gas-phase dissociative ionization e⁻ + YH(OEt)2 → Y(OEt)2 + H⁺ + 2 e⁻
functional: ωB97M-V//ωB97X-D3(BJ)
remark: not checked against measurements
0 K thermochemical threshold energy: 16.48 eV

wurtzite GaN (#186), antisite N on the Ga sublattice, charge -1, spin 1/2, about Cs symmetry, nucleus: Ga with 4 N at 1.93 to 2.14 Å, 3.08 Å from the atom with the most spin, mean of 2 alike
functional: PBEsol on HSE06 geometries
remark: the isotropic part lacks core polarization
isotropic hf interaction constant a of ⁶⁹Ga: 24.4 MHz
b(⁶⁹Ga) (axial hf term, A∥ = a + 2b): 1.88 MHz

surface reaction CH3C(C)C(CH2)CH2_ads → CH2CCH2_ads + CH3CC_ads on RuAl(100), Al termination
functional: optB88-vdW//rev-vdW-DF2
remark: the same calculation in rev-vdW-DF2 missed its lab check
forward barrier E_a,fwd, referenced to the adsorbed reactant: 1.55 eV

gas-phase dissociative ionization e⁻ + Hmmp → mmp + H⁺ + 2 e⁻, parent molecule: 1-methoxy-2-methyl-2-propanol, mmp: 1-methoxy-2-methyl-2-propoxyl radical
functional: CCSD(T)//ωB97X-D3(BJ)
0 K thermochemical threshold energy: 18.17 eV

the gas-phase reaction Al(CH3CH(CH2)CH3)2I → Al(CH3CH(CH2)CH3)(CH3)I + CH3CHCH2
functional: transition-state theory on ωB97M(2)//PBE0-D3(BJ) with Lindemann falloff
remark: the same calculation in ωB97M-V missed its lab check on main-group rates
log10(k_uni/s⁻¹) at 300 °C, 100 Pa N2 buffer gas: -1.3

C (Fd-3m), Sb on C's site, charge +1, no free-carrier scattering, 1e20 defects/cm³
functional: r²SCAN + T-matrix and Boltzmann transport
remark: this method missed its lab check on dopants that give free carriers
κ_lat at 300 K with the defects modeled as pure mass disorder: 524 W/(m K)
κ_lat at 300 K with the defect modeled as a pure force-constant perturbation: 910 W/(m K)

gas-phase protolysis Pt(MeCp)(CH3)3 + N2H4 → Pt(NH2NH)(CH3)3 + MeCpH, MeCpH: 1-methylcyclopentadiene
functional: r²SCAN-D4//ωB97X-D3(BJ)
remark: the same calculation in ωB97M-V missed its lab check on activation energies; the saddle lies below the separated products
H(TS) − H(separated reactants) at 298 K on the singlet (S = 0) surface: 72.5 kJ mol⁻¹

amorphous In-Zn mixed oxide with a molar In-to-Zn ratio of 1:1, 36 In atoms, sample 1, generated by quenching, no defect introduced
functional: r2SCAN
remark: not checked against measurements; a learned potential made the glass
mean initial-state In 1s BE shift of the 16 atoms with 5 O nearest neighbors (vs. the overall In mean): 0.05 eV
mean initial-state In 1s BE shift of the 18 atoms with 6 O nearest neighbors (vs. the overall In mean): -0.08 eV

monoclinic (P21/c) ZrO2 with Al on 6.25% and Si on 3.12% of cation sites and compensating vacancies on 1.56% of O sites, zero stress, one Zr29Al2SiO63 special quasirandom structure (SQS)
functional: r2SCAN
remark: not checked against measurements
⟨ε_∞⟩: 4.66

amorphous In2O3, O atom (bonded to 4 In; to 3 In without the defect; 3.24 Å from the defect) at interstitial H (charge -1; as H on metal; nearest metals In at 1.9 Å, In at 1.9 Å, In at 2.7 Å, In at 2.7 Å and In at 3.4 Å)
functional: HSE06 on r²SCAN geometries
remark: such values missed their lab check; a learned potential made the glass; usually not the lowest form at this charge; includes a lasting rearrangement of the glass
¹⁷O quadrupole coupling constant (C_Q): -2.31 MHz

α-cristobalite SiO2(101) with 4.9 single Si-OH groups per nm², reaction O-Hf(NEtMe)3* + N2H4 → O-Hf(NEtMe)2(NHNH2)* + HNEtMe (co-reactant's ligand exchange; following O-H* + Hf(NEtMe)4 → O-Hf(NEtMe)3* + HNEtMe; the grafted Hf is bonded to one O and one OH of the surface), 1.63 nm² supercell
functional: rev-vdW-DF2//r²SCAN+rVV10
remark: not checked against measurements
adsorption energy before reaction (negative if bound): -1.03 eV
reaction energy for the lowest-energy site found, between separated reactants and separated products: -0.28 eV

bare Rh(111), surface Rh atom (bonded to H and 9 Rh, and to C and B of the adsorbate; 0.1 Å above the adsorbate-free surface's top heavy atom; one of 3 alike) beside intact adsorbed BMe3, coverage 1.01 per nm²
functional: PBEsol ΔSCF on r²SCAN+rVV10 geometries
remark: its lab check passed, but had no case like this
Rh 3d5/2 binding energy (referenced to the Fermi level, calibrated to one measured line): 307.01 eV
Rh 3d5/2 core-level shift with respect to the substrate line: -0.21 eV

gas-phase dissociative ionization e⁻ + AlCl2(StBu) → AlCl2 + StBu⁺ (rearranged) + 2 e⁻
functional: r²SCAN-D4//ωB97X-D3(BJ)
remark: not checked against measurements
0 K thermochemical threshold energy: 9.92 eV

oxygen vacancy in amorphous In–Ga–Zn–O (In:Ga:Zn = 4:2:3), 168-atom supercell, sample 3, E_F at the CBM, referenced to ½O2
functional: HSE06
remark: a learned potential made the glass; not checked against measurements
formation energy of the most favorable site in the 0 charge state: 2.34 eV

Al–Cl bond cleavage (Al(CH3CH(CH2)CH3)3Cl* → Al(CH3CH(CH2)CH3)3* + Cl*) on the Al/Co termination of CoAl(110)
functional: r²SCAN+rVV10//rev-vdW-DF2
remark: the same calculation in rev-vdW-DF2 missed its lab check; the program warned about an electronic state; the barrier may be too low, as DFT didn't follow the whole path; the slab's lower magnetic state isn't used
forward barrier E_a,fwd, referenced to the adsorbed reactant: 0.24 eV

interstitially incorporated Mg in amorphous MgAl2O4, for q = 0, averaged over cells with only the lowest-energy site of each counted
functional: HSE06 on r²SCAN geometries
remark: not checked against measurements; a learned potential made the glass; charge or spin leaves the guest in some cells
E_sol (ref. free Mg atom): -0.31 eV